Computed values

Q: What does PBE give for Mg1 Pb1 S2 (P3m1)?
A: The calculated E_gap is 1.24 eV.

Q: What does GFN1-xTB (tight binding) give for GeSi11 (P-4m2)?
A: The calculated E_gap is 0.43 eV.

Task: estimate the PBEsol result for Cd1 Co1 Te2 (R3m) (remark: not the ground state).
Answer: net magnetization 0.44 μB/atom

Q: What does TPSS give for Ge2 Na1 (P-3m1)?
A: The near-Fermi-level density of states (DOS, window half-width ≈ 0.2 eV) is 0.445 states/eV per atom and the Fermi velocity averaged over the Fermi surface is 5.106 10⁵ m/s.

Task: estimate the PBEsol result for Li2 O6 Sb1 Ta1 (R-3).
Answer: average volume per atom 10.6 Å^3/atom

Q: What does HSE06 give for Al3 As3 Ga1 In2 P3 (Cm)?
A: The calculated smallest direct gap is 2.167 eV.

Q: What does r2SCAN give for Al2 Lu1 O6 Y1 (P4/mmm)?
A: The hole conductivity effective mass (directional harmonic mean) is 0.751 m_e.

Task: estimate the r2SCAN result for a sheet of Mo1 Se1 Te1 (biaxially strained in plane by +2.4%).
Answer: calculated smallest direct gap 1.127 eV